Computed values

r²SCAN gives the Ti6InSb2(10-10) surface (P-62m, hexagonal) (12.5-Å-thick slab) a mean NN distance of 2.761 angstrom, a film thickness measured between the outermost atomic centers of 10.74 angstrom and a shortest interatomic contact of 2.667 angstrom.
r²SCAN gives the (0001) surface of Ti2Pt3Zn2 (R-3m) (6.6 Å film) a mean NN distance of 2.571 angstrom, a film thickness measured between the outermost atomic centers of 5.121 angstrom and a shortest interatomic contact of 2.560 angstrom.